Simulation summary

r2SCAN run on tetragonal InIr₄MgSc₂ in P4/mmm, No. 123 (remark: metallic, and in good metals electrons carry most of the heat) finished: κe (Wiedemann–Franz, 300 K) = 130 W/m·K, B/G = 2.08, speed of longitudinal sound waves = 4.81 km s⁻¹, transverse sound velocity = 2.60 km s⁻¹, average elastic wave velocity vm = 2.90 km s⁻¹, Debye temperature = 342 K, minimum lattice contribution to the thermal conductivity = 0.87 W/m·K
r²SCAN+rVV10 run on triclinic C₁₂H₁₂Cl₄N₂O₂U in P1̄, No. 2 finished: hole effective mass at 2° from the a axis = 0.94 m_e, hole effective mass at 12° from [011̄] = 34 m_e
r²SCAN+rVV10 run on tetragonal BaGeRh in P4/nmm, No. 129 finished: Ba 5d partial density of states at the Fermi level per eV per Ba atom = 0.64, Rh 4d partial density of states at the Fermi level per eV per Rh atom = 0.25, Ge 4s partial density of states at the Fermi level per eV per Ge atom = 0.023, Ge 4p partial density of states at the Fermi level per eV per Ge atom = 0.20
r2SCAN run on tetragonal PtRhTa₂ in I4/mmm, No. 139 finished: plasma frequency = 6.94 eV, square root of the mean-square Fermi velocity = 6.75 ×10⁵ m/s, resistivity–mean free path product (ρλ) = 7.38 ×10⁻¹⁶ Ω m², minimum plasma frequency = 6.76 eV, maximum plasma frequency = 7.27 eV, product of bulk resistivity and mean free path (ρ0λ) along the optimal axis = 7.33 ×10⁻¹⁶ Ω m²
r2SCAN run on orthorhombic AuCuS in Cmcm, No. 63 finished: formation enthalpy = -0.15 eV per atom
r2SCAN run on orthorhombic Co₂GeNSr in Cmcm, No. 63 finished: plasma frequency = 2.61 eV, square root of the mean-square Fermi velocity = 3.28 ×10⁵ m/s, resistivity–mean free path product (ρλ) = 24.5 ×10⁻¹⁶ Ω m², minimum plasma frequency = 2.26 eV, maximum plasma frequency = 2.85 eV, product of bulk resistivity and mean free path (ρ0λ) along the optimal axis = 20.4 ×10⁻¹⁶ Ω m²
r²SCAN+rVV10 run on monoclinic Cl₃ITi in P2₁/m, No. 11 finished: energy above hull (E_hull) = 23 meV atom⁻¹, cohesive energy Ec = 3.67 eV per atom, volumetric mass density = 2.80 g/cm3, ΔHf (incl. SOC) = -1.608 eV per atom
r2SCAN run on orthorhombic In₄LaPt₂Sr in Amm2, No. 38 finished: color coordinate L* = 78, color coordinate a* = -2, color parameter b* = -2, CIE 1976 a,b chroma = 3
r²SCAN+rVV10 run on orthorhombic BrIZn in Ima2, No. 46 finished: Zn 3d orbital occupancy per atom = 10, band center ε_3d − E_VBM of occupied Zn states = -5.95 eV, I 5p orbital occupancy per atom = 5.5, band center ε_5p − E_VBM of occupied I states = -1.29 eV, Br 4p orbital occupancy per atom = 5.6, band center ε_4p − E_VBM of occupied Br states = -2.02 eV
r2SCAN run on cubic B₆Co₂₁MnMo in F4̄3m, No. 216 finished: μ0M = 1.25 T, spin polarization ratio at the Fermi level = -56 %
r2SCAN run on tetragonal Al₃CuTi₁₂ in P4/mmm, No. 123 finished: dNN(Ti–Cu) = 2.82 Å, closest Ti–Ti contact distance = 2.82 Å, dNN(Ti–Al) = 2.84 Å
r2SCAN run on hydroboracite (CaMgB₆O₈(OH)₆·3H₂O) finished: magnitude of CQ(Mg) = 10.2 MHz, highest ν_NQR(Mg) = 2.96 MHz